a mean-field microkinetic model on rev-vdW-DF2 (worse than guessing on published processes) predicts that an ABC thermal ALD cycle for Ru on Ru(0001) (A = Ru(tmm)(CO)₃, B = O₃, C = H₂) (doses: 10 Pa for 2 s then 100 Pa for 10 s then 100 Pa for 10 s, with 5 s purges, tmm: trimethylenemethane) (remark: this model missed its lab check; the model has no sink for the precursor's carbon, so any that stays limits growth; self-limited growth) has a net growth per cycle (GPC) of Ru at 100 °C of 2.5 atoms/nm², a net growth per cycle (GPC) of Ru at 200 °C of 3.8 atoms/nm² and a net growth per cycle (GPC) of Ru at 300 °C of 3.9 atoms/nm².